| Crystal | Symmetry | Theory | Remark | Excess enthalpy over a mechanical mixture of Pm-3m SmRh$_3$C and Pm-3m SmRh$_3$B [meV per atom] |
|---|---|---|---|---|
| Rh$_6$Sm$_2$BC | Fm-3m | HISS | doubtful: it includes the strain energy of another functional's geometry | -4.639 |